Computed values

Dy6ReO12 (R-3)
functional: r2SCAN
B0: 160 GPa

Co3Pd2O9 (P-1)
functional: r2SCAN
B0: 218 GPa

PtTe6 (R-3)
functional: r²SCAN+rVV10
B0: 62 GPa

K2MgTe4 (I-42d)
functional: r²SCAN+rVV10
B0: 15 GPa

PbSnS2 (R3m)
functional: r2SCAN
B0: 41 GPa

MnFe2TiO6 (R-3)
functional: r²SCAN+U
B0: 189 GPa

ScNiC2 (P4/nmm)
functional: r2SCAN
B0: 197 GPa

BiCuS (P1)
functional: r2SCAN
B0: 37 GPa

NbMoSi (Fmmm)
functional: PBEsol
B0: 228 GPa

Na3Cu2AuO6 (C2/m)
functional: r²SCAN+U
B0: 74 GPa

CaCeAs2 (R-3m)
functional: r2SCAN
B0: 62 GPa

Heusler Ru2HfSn (Fm-3m)
functional: r²SCAN+rVV10
B0: 224 GPa